α-quartz SiO2 (space group P3221), Zr on Si's site next to interstitial O, charge -2, atom: Si with 5 O at 1.68 to 1.78 Å, 1.7 Å from the defect | r²SCAN ΔSCF (remark: such values missed their lab check; the frozen core may make Si's shifts 10 to 20% too large) | Si 2p binding energy shift with respect to the pristine bulk -2.19 eV | initial-state Si 2p binding-energy shift with respect to the pristine crystal -1.90 eV | core-hole screening component of the silicon 2p XPS chemical shift vs. the defect-free crystal -0.29 eV
HCl* dissociation into Cl* + H* over Si-terminated IrSi(011) (axis order b < a < c) | optB88-vdW//rev-vdW-DF2 (remark: not checked against measurements) | energy of reaction with all species adsorbed separately -1.33 eV
Cu(111) (clean surface), supercell area of 1.48 nm² | r²SCAN+rVV10 | surface work function 4.94 eV
otherwise H-terminated Si(110), band of the antisymmetric B-H stretch of BH2 bonded to Si (one mode per cell) at the reacting site after the step BH3(g) → BH2* + H* (at two bonded surface atoms (bare Si and bare Si)), simulation cell of 1.3 nm² | GGA-PBEsol (remark: the product may have lower forms) | ω_harm 2596 1/cm
a shorted capacitor of polar (Pca21) Hf0.5Zr0.5O2 (001) between Mo(110) electrodes, 8 cation planes thick, ordered alloy, bcc Mo strained to fit the film, abrupt single-domain model, polarization counted from cubic fluorite, polarized from bottom to top, with one O vacancy in the outermost layer at the bottom interface, one per 79 Å², neutral cell, planes counted from the interface that the polarization points away from | r²SCAN+rVV10 (remark: not checked against measurements) | change in band position relative to the Fermi level in cation plane 7 on introducing the defect 0.00 eV | change in band position relative to the Fermi level in cation plane 8 on introducing the defect 0.01 eV
In2O3 bulk (space group Ia-3), etch reaction 1/2 In2O3(s) + 3 HCl(g) + pyridine(g) → InCl3(py)(g) + 1.5 H2O(g) (py = pyridine) | RPBE//r²SCAN+rVV10 (remark: only r2SCAN+rVV10 has a lab check's verdict) | energy of the overall reaction per atom removed -2.20 eV
Y-Nb co-doped m-ZrO2 (P21/c), 6.25 cat% Y and 6.25 cat% Nb, coherent with the (001) plane of the polar phase at 0% biaxial strain, in its own most stable orientation, one SQS supercell (Zr28Y2Nb2O64) | GGA-PBEsol (remark: not checked against measurements) | mean static k value at fixed strain 21.5 | strain-clamped static relative permittivity normal to the film, longest cell axis out of plane and unique twofold axis in plane 17.5 | average high-frequency dielectric constant ε∞ 5.38 | lowest principal static κ at fixed strain 17.2 | intermediate principal value of the clamped static dielectric tensor 23.2 | largest principal static dielectric constant at fixed strain 24.1
amorphous In-Ga-Zn-O (In:Ga:Zn = 5:1:3), H atom (neighbours Zn at 1.72 Å (which has 4 O), In at 1.97 Å (5 O); nearest O at 2.50 and 2.63 Å) at interstitial H (charge -1; as H on metal; nearest metals Zn at 1.7 Å, In at 2.0 Å, In at 3.0 Å, Zn at 3.1 Å and In at 3.5 Å) | HSE06 on r²SCAN geometries (remark: such values missed their lab check, which had only other elements; a learned potential made the glass; usually not the lowest form at this charge) | electric quadrupole coupling constant C_Q of the ²H nucleus 0.040 MHz | ηQ 0.78
amorphous In-Ga-Zn-O (In:Ga:Zn = 1:3:2), O atom (bonded to 1 In, 2 Ga and 1 Zn at 1.88 to 2.37 Å), pristine structure from quench run 5 | r²SCAN (remark: such values missed their lab check; a learned potential made the glass) | NQCC C_Q for ¹⁷O 3.83 MHz | ηQ 0.47
orthorhombic CdPdCa (space group Pnma), after r2SCAN structural relaxation, unit cell with b < a < c | LAK + Boltzmann transport with a constant mean free path (remark: not checked against measurements) | three-axis-averaged transverse orbital Δρ/ρ(0) at Bℓ = 100 T nm (ℓ the mean free path) 3.5 % | three-axis-averaged transverse orbital Δρ/ρ(0) at Bℓ = 1000 T nm (ℓ the mean free path) 64 % | orbital magnetoresistance with field parallel to current (average of three axes, B times mean free path = 100 T nm) 1.8 % | orbital magnetoresistance with field parallel to current (average of three axes, B times mean free path = 1000 T nm) 27 %
monoclinic HfO2, C interstitial (C_i), net magnetization 0 μB (q = +2), 1 μB (q = +1) | HSE | transition level ε(+1/+2) measured from the VBM 3.57 eV | transition level ε(+1/+2) measured down from the CBM 2.15 eV
wurtzite-structure Zn0.67Mg0.33O with 4.17% cation-site occupancy by aluminum and 2.08% charge-compensating metal-site vacancies, cell and ions relaxed to zero stress, one Zn29Mg16Al2O48 SQS cell, single ferroelectric domain | r²SCAN+rVV10 | clamped-ion e33 -0.45 C m⁻² | e33^int 1.94 C m⁻² | C33 at fixed internal atomic coordinates 294 GPa
aqueous Ge-Si scission with F⁻ as the etching species (GeH(GeH3)2-SiH3 cluster for SiGe), 3 extra explicit H2O, [etchant] = 1 M, direct route, no adduct | LC-ωPBE-D3(BJ)/SMD//B3LYP-D4 (remark: this method missed its lab check) | Gibbs energy change ΔG for forming the prereaction complex from the separated reactants at 25 °C 31.8 kJ mol⁻¹ | Gibbs energy of the first intermediate relative to the separated reactants (with the bond broken and a new group on the center, 25 °C) 185.9 kJ/mol | Gibbs free energy change at 25 °C from the separated reactants to the second intermediate, with the bond broken and a new group bonded to the central atom 187.9 kJ mol⁻¹ | free energy of the third activated complex (H transfer) relative to the sum of the individual reactant free energies at 25 °C 190.7 kJ mol⁻¹ | G_rel of the product complex (25 °C, reference: infinitely separated reactants) 72.6 kJ mol⁻¹
gas-phase reaction HfCpCl3 + Si(OH)2(OSiH3)2 → Hf(OSi(OH)(OSiH3)2)CpCl2 + HCl, second reactant: a molecular model of a geminal silanol; surface modeled: silica | ωB97M-V//ωB97X-D3(BJ) (remark: not checked against measurements) | reaction enthalpy ΔHr (298 K) -11.6 kJ mol⁻¹ | ΔrG(100 °C, 1 bar) 10.1 kJ mol⁻¹ | ΔrG(200 °C, 1 bar) 16.7 kJ mol⁻¹ | ΔrG(300 °C, 1 bar) 23.4 kJ mol⁻¹ | ΔrG(400 °C, 1 bar) 30.1 kJ mol⁻¹
dissociative electron capture by gaseous TaFCl3 to give TaCl3⁻ and atomic fluorine | r²SCAN-D4//ωB97X-D3(BJ) (remark: not checked against measurements; a ground state's spin is unsure) | thermochemical reaction threshold ΔE(0 K) 4.68 eV
SiCl2 adsorbate on a Mo/Si-terminated (110) slab of tetragonal MoSi2 | r²SCAN+rVV10//rev-vdW-DF2 (remark: the same calculation in rev-vdW-DF2 missed its lab check on binding energies) | ΔG of adsorption at 200 °C and a pressure of 10 Pa, harmonic adsorbate model -1.38 eV | ΔG of adsorption at 300 °C and a pressure of 10 Pa, harmonic adsorbate model -1.12 eV | ΔG of adsorption at 400 °C and a pressure of 10 Pa, harmonic adsorbate model -0.87 eV
Si vacancy near the Si3N4/Si(001) interface, 1.1 Å on the Si side of interface 2, site with 2 N and 2 Si bonded neighbours | r²SCAN (remark: one site in one model; includes a wider rearrangement of the stack; the same calculation in HSE06 missed its lab check) | effective Hubbard correlation energy U of the defect at charge -1 0.42 eV
amorphous form of Ga2O3, Ga atom (bonded to 4 O; 3.47 Å from the defect) at an O vacancy (charge +2; the missing O was bonded to 2 Ga; nearest metals Ga at 2.4 Å, Ga at 2.7 Å, Ga at 3.0 Å, Ga at 3.3 Å and Ga at 3.5 Å) | HSE06 on r²SCAN geometries (remark: such values missed their lab check; a learned potential made the glass) | ⁷¹Ga quadrupolar coupling constant C_Q -13.1 MHz
[Au(C6H5N3)(H2O)3]³⁺ dissolved in water, square planar, singlet, ligand bound by 1 ring N, protonated at ring N; ligand, in any protonation state: benzotriazole | B3LYP-D4/C-PCM with no outer waters | highest harmonic frequency 3701 1/cm
amorphous InGaZnO4 of low density (5.24 g/cm³), O atom (neighbours Ga at 1.89 Å (which has 4 O), In at 2.03 Å (4 O), Zn at 2.09 Å (4 O); 2.01 Å from the defect) at an O vacancy (charge 0; the missing O was bonded to 1 In, 2 Ga and 1 Zn; nearest metals Zn at 1.7 Å, Ga at 1.8 Å, Ga at 1.9 Å, In at 2.5 Å and Zn at 3.7 Å) | LAK with a full core hole on r²SCAN geometries (remark: such values missed their lab check; a learned potential made the glass) | change in oxygen K-edge X-ray absorption onset energy from that of the same atom without the defect 0.15 eV | O K-edge XAS spectral centroid relative to that of the same atom in the absence of the defect -0.18 eV
dissociation step *CCHCHCHCCHCHC → *CHCHCHC + *CCHCHC on I/Rh(111) with 3.0 I atoms per nm² already on the surface, A = 1.01 nm² | rev-vdW-DF2 (remark: this method missed its lab check on clean surfaces' barriers) | energy barrier for the surface reaction from the adsorbed initial state 1.15 eV | Ea,rev (from separately adsorbed products) 1.32 eV | transition-state energy relative to that on the clean surface, both referenced to the gas phase 0.60 eV
a-InGaO (In:Ga = 1:5), Ga atom (bonded to 4 O at 1.83 to 1.89 Å) (the 3rd highest in coupling of 3 such), pristine structure from quench run 1 | r²SCAN (remark: such values missed their lab check; a learned potential made the glass) | ⁷¹Ga quadrupolar coupling constant C_Q -12.7 MHz | ηQ 0.56
gas-phase reaction TiF4(NHMe2) → TiF4 + HNMe2 | a collision-limit estimate on r²SCAN-D4//PBE0-D3(BJ) (remark: not checked against measurements) | upper-limit estimate of log10(k∞ / s⁻¹) at T = 200 °C 7.9 | upper-limit estimate of log10(k∞ / s⁻¹) at T = 300 °C 9.7 | upper-limit estimate of log10(k∞ / s⁻¹) at T = 400 °C 10.9
Lu adatom on the Lu-terminated C15 Al2Lu(100) surface, unreconstructed surface, lowest-energy termination | PBEsol + transition-state theory with r²SCAN vibrations (remark: the same calculation in r2SCAN missed its lab check on pure metals' adatoms; its lowest form is Lu on Al's site plus Al adatom; this ideal face wouldn't be stable in equilibrium) | log₁₀ D_defect (cm²/s, 300 °C, faster of two orthogonal surface axes) -11.0 | decadic logarithm of δD in cm³ s⁻¹ for mass transport by surface diffusion at 100 °C along the faster of two mutually perpendicular surface axes, with the crystal at stoichiometry -30.4 | decadic logarithm of δD in cm³ s⁻¹ for mass transport by surface diffusion at 300 °C along the faster of two mutually perpendicular surface axes, with the crystal at stoichiometry -23.2 | decadic logarithm of δD in cm³ s⁻¹ for mass transport by surface diffusion at 400 °C along the faster of two mutually perpendicular surface axes, with the crystal at stoichiometry -21.3
tetragonal perovskite TiBaO3, In on the Ba site (In_Ba) | HSE (remark: the perfect host is probably unstable at 0 K; this method missed its lab check on levels) | ZPL for capture of a valence-band hole (initial charge state 0) 2.48 eV | lattice reorganization energy λ (h⁺ capture, initial q = 0) 0.98 eV | mean phonon energy ħω for hole capture at q = 0 54 meV | lower bound on the HR factor for hole capture at charge 0 18.1 | crossing-point barrier for nonradiative multiphonon hole capture by the center in charge state 0 0.57 eV | emission peak energy for radiative hole capture in charge state 0 1.50 eV
sinoite (Si2N2O), Ge on the Si site (Ge_Si), charge -1, spin 1/2, about C1 symmetry, nucleus: Si with 1 O at 1.64 Å and 3 N at 1.67 to 1.73 Å, 3.01 Å from the atom with the most spin | DD-PBE0 on HSE06 geometries (remark: this charge is never the stable one; the isotropic part lacks core polarization) | isotropic hyperfine interaction with the ²⁹Si nucleus 7.62 MHz | anisotropic ²⁹Si hyperfine constant b (A∥ = a + 2b) -1.12 MHz
clean AlAs(110), reaction Si (adatom) + Al (top layer) → Si (top layer) + Al (adatom) (an adatom's exchange into the top layer), 1.36 nm² cell | RPBE//r²SCAN+rVV10 (remark: not checked against measurements) | reaction energy -0.12 eV
5L MoS2 (AbA BcB AbA BaB AbA), anion positions in capital letters, lowest atomic plane first | r²SCAN+rVV10 (remark: not checked against measurements) | Ev(Γ) vs. top-surface vacuum level -5.503 eV | projected weight of the highest-energy valence band state on layer 1 from the bottom 9 % | projected weight of the highest-energy valence band state on layer 2 from the bottom 39 % | projected weight of the highest-energy valence band state on layer 3 from the bottom 35 % | projected weight of the highest-energy valence band state on layer 4 from the bottom 15 % | projected weight of the highest-energy valence band state on layer 5 from the bottom 2 %
reaction Al(CH3)3* → Al(CH3)2* + CH3* on Al-terminated θ-CuAl2(001) precovered with 2.2 dmap per nm², 1.83 nm² cell, dmap: 1-dimethylamino-2-propoxide | harmonic transition-state theory on optB88-vdW//rev-vdW-DF2 (remark: the same calculation in rev-vdW-DF2 missed its lab check on clean surfaces' barriers; the surface itself rearranges; the layer rearranges into a higher form than its reference, and a lower one may exist; getting through the layer probably has a higher barrier; may be too fast, as any rise to the separated fragments isn't counted) | log10 of the forward rate constant in s⁻¹ at 200 °C 1.2 | log10 of the forward rate constant in s⁻¹ at 300 °C 3.2 | log10 of the forward rate constant in s⁻¹ at 400 °C 4.5 | log10 of the unblocked reaction probability per gas-surface encounter at 300 °C (no blocking by the layer) -4.4
the gas-phase oxidative addition Rh(EtCp) + H2 → RhH2(EtCp) | ωB97X-D3(BJ) | Rh Hirshfeld charge (first reactant) 0.23 e | bond length r(H–H) for the reacting bond of reactant 2 0.76 Å | Mayer bond order of the reactive hydrogen–hydrogen bond in reactant 2 1.00
gas-phase dissociation SiH3(dmae)⁺ (rearranged) → SiH2(dmae) + H⁺, dmae: 2-dimethylaminoethoxo | ωB97M-V//ωB97X-D3(BJ) (remark: not checked against measurements) | dissociation energy at 0 K 9.69 eV
an isolated pair of neutral Na and Ti atoms, lowest electronic state found, classical scattering by the repulsive part of the potential, by centre-of-mass energy | scalar-relativistic r²SCAN (remark: not checked against measurements) | MTCS at 100 eV 2.89 Å² | MTCS at 300 eV 1.49 Å² | MTCS at 1000 eV 0.690 Å² | MTCS at 3000 eV 0.299 Å²